{"compound": "the transition state of the gas-phase protolysis TaH3Cp2 + CH3OH → TaH2(CH3O)Cp2 + H2", "system": "singlet path", "method": "ωB97X-D3(BJ)", "incipient H–H bond length [Å]": 0.89, "MBO of the forming H–H bond": 0.54}
{"compound": "hydroxylated anatase TiO2(001) surface (4.7 terminal OH/nm²)", "system": "surface Ti atom (bonded to 5 O, and to O of the adsorbate; 1.6 Å below the adsorbate-free surface's top heavy atom) beside intact adsorbed O3, coverage 0.78 per nm²", "method": "HSE06 ΔSCF on r2SCAN+rVV10 geometries", "remark": "the real surface's full reconstruction is left out; its calibration, in a metal, may not carry over; less sure for a transition metal in a compound", "EB(Ti 2p3/2) (adsorbate-free surface E_vac = 0, calibrated to one experimental line) [eV]": 463.76}
{"compound": "amorphous InGaZnO_x (In/Ga/Zn molar ratio 1/1/2)", "system": "O atom (bonded to 2 In and 1 Ga; 3.91 Å from the defect) at an O vacancy holding two H (charge +2; as one H on metal and a hydroxyl; the missing O was bonded to 1 In, 1 Ga and 2 Zn; nearest metals Zn at 2.0 Å, Zn at 2.0 Å, In at 2.2 Å, Ga at 2.4 Å and Zn at 3.4 Å)", "method": "LAK on r2SCAN geometries", "remark": "such values missed their lab check; a learned potential made the glass", "¹⁷O quadrupole coupling constant (C_Q) [MHz]": 5.28}
{"compound": "Mn in place of Sc at the Al3Sc(111) / TaN(0001) (WC-type, Ta-terminated) coincidence interface", "system": "one solute atom per 0.87 nm², matched at 1:4 surface cells, rotated by 0°, TaN strained by -1.6% and -1.6%", "method": "r2SCAN meta-GGA", "remark": "not checked against measurements; an idealized interface, with no sites tried inside the TaN; the host has moments that may be an artifact; the conductor would break within itself first", "E_seg at the TaN fracture surface vs. a bulk Al3Sc substitutional site (negative = bound) [eV]": 0.79}